Simulation summary

* Sr2AgGa4Sn3 (P-4m2): r2SCAN meta-GGA mean Bader atomic volume of strontium 21.2 Å³, mean Bader atomic volume of silver 25.7 Å³, mean Bader atomic volume of gallium 22.6 Å³, mean Bader atomic volume of tin 30.5 Å³
* Mg2NiAs2 (P63/mmc): r2SCAN meta-GGA mean Bader atomic volume of magnesium 5.9 Å³, mean Bader atomic volume of nickel 15.3 Å³, mean Bader atomic volume of arsenic 29.1 Å³
* TlCoCl3 (P63/mmc): r2SCAN+U Weiss temperature -44 K
* Ba4AuSb2 (R-3m): r2SCAN+rVV10 (remark: metallic, and in good metals electrons carry most of the heat) K/G 2.42, compressional wave velocity 2.85 km s⁻¹, speed of sound (transverse waves) 1.47 km s⁻¹, Debye-averaged speed of sound 1.65 km s⁻¹, θ_Debye 144 K, minimum lattice contribution to the thermal conductivity 0.28 W m⁻¹ K⁻¹
* Li₃NpSe₄ (P2/c): r2SCAN meta-GGA distance to the convex hull 59 meV atom⁻¹, energy of cohesion 3.78 eV per atom, ρ_calc 5.46 g/cc, energy of formation including the spin-orbit interaction -1.392 eV per atom
* Y4O4Te3 (Amm2): r2SCAN meta-GGA electron occupation of the 5p subshell per tellurium atom 4.4, Te 5p-band center vs. VBM (occupied states) -3.29 eV
* CaW(PO₄)₂ (C2/m): r2SCAN+U magnitude of the W spin magnetic moment with spin-orbit coupling 0.91 μ_B
* C₂H₃K₂O₅P (P2₁/c): r2SCAN+rVV10 average Bader charge of K 0.88 e, average Bader charge of H 0.26 e, average Bader charge of C 0.52 e, average Bader charge of P 3.65 e, average Bader charge of O -1.45 e